Calculated properties

crystal, symmetry, case, expt., functional, remark, result
TaW, Cmmm, ε_biax = +1.2% in the (001) plane, -, rev-vdW-DF2, -, electronic DOS in a window of about ±0.2 eV centered on the Fermi energy 0.728 states/eV per atom; avg. Fermi velocity v_F 6.543 10⁵ m/s; energy relative to the unstrained structure 4.787 meV atom⁻¹; average in-plane stress (tensile positive) 3.790 GPa
PtNiGe2, Pmn21, [010] axis strained uniaxially by -3%, -, PBE+rVV10L, -, electronic DOS in a window of about ±0.2 eV centered on the Fermi energy 0.359 states/eV per atom
nickel antimonide, Fm-3m, -, -, r2SCAN meta-GGA, -, electronic DOS in a window of about ±0.2 eV centered on the Fermi energy 0.603 states/eV per atom; avg. Fermi velocity v_F 9.332 10⁵ m/s
Sn3C, Pmn21, -, -, GGA-PBE, -, electronic DOS in a window of about ±0.2 eV centered on the Fermi energy 0.411 states/eV per atom
cubic scandium nitride, -, [110] axis strained uniaxially by -1.2%, -, RPBE, -, electronic DOS in a window of about ±0.2 eV centered on the Fermi energy 0.017 states/eV per atom; energy relative to the unstrained structure 2.031 meV atom⁻¹; uniaxial stress σ (positive in tension) -4.439 GPa
AgGaSSe, P-6m2, at the lattice parameters of InGaSSe, -, PBE+D3(BJ), -, electronic DOS in a window of about ±0.2 eV centered on the Fermi energy 0.392 states/eV per atom
NbMo3, Cmmm, -, -, GGA-PBEsol, -, electronic DOS in a window of about ±0.2 eV centered on the Fermi energy 0.501 states/eV per atom; avg. Fermi velocity v_F 7.163 10⁵ m/s; Voigt–Reuss–Hill shear modulus 109.6 GPa; E_VRH 287.7 GPa; VRH Poisson's ratio 0.312; longitudinal sound speed in the polycrystalline material 6.337 km s⁻¹
SrLa, Cmmm, -, -, DFT-LDA, -, electronic DOS in a window of about ±0.2 eV centered on the Fermi energy 1.610 states/eV per atom; avg. Fermi velocity v_F 2.438 10⁵ m/s
PdPtTe2, P-3m1, at 3 GPa, -, r2SCAN meta-GGA, -, electronic DOS in a window of about ±0.2 eV centered on the Fermi energy 0.474 states/eV per atom
RuFeGa2, P4/mmm, pressure: 6 GPa, -, GGA-PBEsol, -, electronic DOS in a window of about ±0.2 eV centered on the Fermi energy 1.005 states/eV per atom; avg. Fermi velocity v_F 3.099 10⁵ m/s; spin polarization around the Fermi energy -54.95 %; max. atomic spin moment m_s 0.994 Bohr magnetons
MoCoZn2, P4/mmm, -, -, WC, -, electronic DOS in a window of about ±0.2 eV centered on the Fermi energy 1.135 states/eV per atom; avg. Fermi velocity v_F 2.522 10⁵ m/s; spin polarization around the Fermi energy -53.81 %; max. atomic spin moment m_s 1.482 Bohr magnetons
TaMoSe3Te, -, isolated sheet, -, DFT-LDA, -, electronic DOS in a window of about ±0.2 eV centered on the Fermi energy 0.693 states/eV per atom
CoCu, R-3m, [11-20] axis strained uniaxially by -0.75%, -, GGA-PBE, -, electronic DOS in a window of about ±0.2 eV centered on the Fermi energy 0.932 states/eV per atom; avg. Fermi velocity v_F 3.531 10⁵ m/s; spin polarization around the Fermi energy -64.01 %; max. atomic spin moment m_s 1.602 Bohr magnetons; energy relative to the unstrained structure 0.484 meV atom⁻¹; uniaxial stress σ (positive in tension) -1.790 GPa
Nb2CrSe4, C2/m, -1% uniaxial strain along [100], -, GFN1-xTB (tight binding), -, electronic DOS in a window of about ±0.2 eV centered on the Fermi energy 1.733 states/eV per atom; energy relative to the unstrained structure 0.751 meV atom⁻¹; uniaxial stress σ (positive in tension) -1.319 GPa
NbMoN2, Pmm2, ε_biax = -3.6% in the (001) plane, -, revTPSS, -, electronic DOS in a window of about ±0.2 eV centered on the Fermi energy 0.369 states/eV per atom; energy relative to the unstrained structure 69.98 meV atom⁻¹; average in-plane stress (tensile positive) -31.02 GPa
B2 W0.5Mo0.5, -, -, -, GGA-PBE, -, electronic DOS in a window of about ±0.2 eV centered on the Fermi energy 0.520 states/eV per atom; avg. Fermi velocity v_F 6.235 10⁵ m/s
CoPdSi2, P21, ε_biax = +3% in the (100) plane, -, GGA-PBE, -, electronic DOS in a window of about ±0.2 eV centered on the Fermi energy 0.433 states/eV per atom; energy relative to the unstrained structure 13.74 meV atom⁻¹; average in-plane stress (tensile positive) 5.532 GPa
MnP-type palladium monogermanide, Pnma, ε_biax = -1% in the (010) plane, -, optB88-vdW, -, electronic DOS in a window of about ±0.2 eV centered on the Fermi energy 0.279 states/eV per atom
Fe3CoB2, Fmm2, -, -, r2SCAN meta-GGA, -, electronic DOS in a window of about ±0.2 eV centered on the Fermi energy 0.532 states/eV per atom; spin polarization around the Fermi energy -57.95 %; max. atomic spin moment m_s 2.497 Bohr magnetons
B2 NbRu, -, -, -, PBE+SOC, -, electronic DOS in a window of about ±0.2 eV centered on the Fermi energy 1.650 states/eV per atom; avg. Fermi velocity v_F 3.178 10⁵ m/s
Ti4CrFe2Ir, R3m, -, -, GGA-PBEsol, -, electronic DOS in a window of about ±0.2 eV centered on the Fermi energy 0.621 states/eV per atom; spin polarization around the Fermi energy -26.82 %; max. atomic spin moment m_s 0.334 Bohr magnetons
Mn3GaN, Pm-3m, -, "ordered moment 2.34 μB (cubic, for Mn, 4.2 K)", GGA-PBE, -, electronic DOS in a window of about ±0.2 eV centered on the Fermi energy 0.702 states/eV per atom; spin polarization around the Fermi energy -29.71 %; max. atomic spin moment m_s 0.889 Bohr magnetons
MgCuGe2O4, Pm, -, -, GGA-PBE, doubtful, electronic DOS in a window of about ±0.2 eV centered on the Fermi energy 0.342 states/eV per atom; max. atomic spin moment m_s 0.250 Bohr magnetons
ordered PtGe0.5Si0.5, Pmc21, -, -, GGA-PBEsol, -, electronic DOS in a window of about ±0.2 eV centered on the Fermi energy 0.240 states/eV per atom
Nb3S4Se2, -, isolated sheet, -, DFT-LDA, -, electronic DOS in a window of about ±0.2 eV centered on the Fermi energy 0.779 states/eV per atom
CdSiBi2, P3m1, -, -, r2SCAN+rVV10, -, electronic DOS in a window of about ±0.2 eV centered on the Fermi energy 0.423 states/eV per atom; avg. Fermi velocity v_F 4.295 10⁵ m/s
NbP, P-6m2, on the lattice of MoP, -, AM05, -, electronic DOS in a window of about ±0.2 eV centered on the Fermi energy 0.283 states/eV per atom; avg. Fermi velocity v_F 3.752 10⁵ m/s
GaAlNSb, P3m1, -, -, GGA-PBE, doubtful, electronic DOS in a window of about ±0.2 eV centered on the Fermi energy 0.296 states/eV per atom; avg. Fermi velocity v_F 7.754 10⁵ m/s
NbAl2, I4/mmm, pressure: 9 GPa, -, PW91, -, electronic DOS in a window of about ±0.2 eV centered on the Fermi energy 0.660 states/eV per atom; avg. Fermi velocity v_F 4.770 10⁵ m/s
LiTaF3, P63/mmc, "uniaxial strain ∥ [1-100]: -2.4%, transverse dimensions constant", -, GGA-PBEsol, -, electronic DOS in a window of about ±0.2 eV centered on the Fermi energy 0.869 states/eV per atom; energy relative to the unstrained structure 1.595 meV atom⁻¹; uniaxial stress σ (positive in tension) -1.284 GPa
TiAuPdSn, F-43m, pressure: 15 GPa, -, GGA-PBE, -, electronic DOS in a window of about ±0.2 eV centered on the Fermi energy 0.573 states/eV per atom
α-magnesium, -, "(10-10)-plane biaxial strain: +3%, cell clamped out of plane", -, r2SCAN meta-GGA, -, electronic DOS in a window of about ±0.2 eV centered on the Fermi energy 0.386 states/eV per atom; energy relative to the unstrained structure 11.11 meV atom⁻¹; average in-plane stress (tensile positive) 2.470 GPa